DFT results

MoCl6 in P-31m (pressurized to 0.5 GPa) was studied in r²SCAN+D3(BJ) (remark: doubtful), where its hole mass (harmonic mean over directions) equals 1.724 m_e.
Within GGA-PBEsol, BaSrZr2O6 in Imm2 (-2% uniaxial strain along [100]) (remark: doubtful) is found to have a hole mass (harmonic mean over directions) of 2.402 m_e.
V2TiSrO8 in C2/m was studied in r²SCAN, where its hole mass (harmonic mean over directions) equals 2.197 m_e and its energy relative to the P-3m1 structure equals -11.74 meV/atom.
pyrite-type GeN2 in Pa-3 (+0.5% biaxial strain in the (001) plane) was studied in r²SCAN, where its hole mass (harmonic mean over directions) equals 0.491 m_e, its energy relative to the unstrained cell equals 0.693 meV/atom and its mean in-plane stress, positive in tension equals 3.030 GPa.
Within r²SCAN, Mg7S5Se2 in R-3m (-1.6% biaxial strain in the (0001) plane) is found to have a hole mass (harmonic mean over directions) of 0.534 m_e, an energy relative to the unstrained cell of 5.318 meV/atom and a mean in-plane stress, positive in tension of -2.919 GPa.
Within r²SCAN, WTl4O5 in I4 (remark: doubtful) is found to have a hole mass (harmonic mean over directions) of 0.728 m_e.
PbHgS2 in P-4m2 was studied in vdW-DF-cx (remark: doubtful), where its hole mass (harmonic mean over directions) equals 1.001 m_e.
GaS in R-3m (-2% biaxial strain in the (10-10) plane) was studied in rev-vdW-DF2, where its hole mass (harmonic mean over directions) equals 0.341 m_e, its energy relative to the unstrained cell equals 4.920 meV/atom and its mean in-plane stress, positive in tension equals -1.715 GPa.